When monoclinic Al₂Ga₅In₃P₆As₄ in No. 5 is calculated with DFT (r2SCAN), the conduction-band effective mass is 0.12 m₀.

When monoclinic Hf₃Ba₂O₈ in No. 12 is calculated with AM05 (remark: doubtful), the conduction-band effective mass is 0.75 m₀.

We ran optPBE-vdW on monoclinic MgBrAt in No. 12 and found that its conduction-band effective mass is 0.22 m₀.

When a two-dimensional (2D) nanosheet of monoclinic Pt₂HfS₂Se₄ in No. 12 (number of layers: 2) is calculated with rev-vdW-DF2, the conduction-band effective mass is 0.71 m₀.

We ran PBEsol+U on tetragonal Zn₃Se₂Te in No. 119 and found that its conduction-band effective mass is 0.10 m₀.

When tetragonal V₂ScLaO₈ in No. 119 is calculated with DFT (r2SCAN), the conduction-band effective mass is 1.20 m₀.

When a two-dimensional (2D) nanosheet of orthorhombic ScOCl in No. 59 (1L) is calculated with HSE06+D3, the conduction-band effective mass is 1.21 m₀.

We ran DFT (r2SCAN) on CaZnPH in R-3m and found that its conduction-band effective mass is 0.43 m₀.

We ran hybrid DFT (HSE06) on orthorhombic HgZnLi₂Fr₂Se₄ in No. 21 and found that its conduction-band effective mass is 0.18 m₀.

When trigonal MgKSbBr₆ in No. 149 is calculated with DFT (r2SCAN) (remark: doubtful), the conduction-band effective mass is 1.10 m₀.

When orthorhombic Li₉Sb₂As in No. 71 is calculated with DFT-PBEsol, the conduction-band effective mass is 0.38 m₀.

When rhombohedral PbSnPd₂F₁₂ in No. 166 is calculated with HLE17, the conduction-band effective mass is 0.88 m₀.

When rhombohedral InTl₃Sc₄Se₈ in No. 166 is calculated with DFT (r2SCAN) (remark: doubtful), the conduction-band effective mass is 0.84 m₀.

We ran mBJ on LaTaN2O in Fmmm (remark: doubtful) and found that its conduction-band effective mass is 0.35 m₀.

We ran WC on Cd3HgSeS3 in Amm2 and found that its conduction-band effective mass is 0.06 m₀.

We ran hybrid DFT (HSE06) on monoclinic Ga₅In₃P₄As₄ in No. 8 and found that its conduction-band effective mass is 0.09 m₀.

We ran TASK on zircon-type ScVO4 in I41/amd and found that its conduction-band effective mass is 1.15 m₀.

We ran WC on Tl2GeF6 in Fm-3m and found that its conduction-band effective mass is 0.57 m₀.

When a sheet of SnSe in P21/m (1 layer) is calculated with r²SCAN+rVV10 (remark: doubtful: the cells may differ in a second way, such as a distortion that only some of them made, so their differences needn't come from the stated change), the conduction-band effective mass is 0.12 m₀.

When MgCd3STe3 in P3m1 is calculated with optB86b-vdW, the conduction-band effective mass is 0.10 m₀.

When tetragonal Cs₂GeBrCl₄I in No. 107 is calculated with AM05, the conduction-band effective mass is 0.52 m₀.

When rhombohedral ScHI₂ in No. 160 is calculated with rVV10 (remark: doubtful), the conduction-band effective mass is 1.04 m₀.

We ran DFT (r2SCAN) on CuZrF6 in C2/m (remark: doubtful) and found that its conduction-band effective mass is 1.63 m₀.

When a sheet of α-MgCl2 in R-3m (4 layers) is calculated with HLE16, the conduction-band effective mass is 0.52 m₀.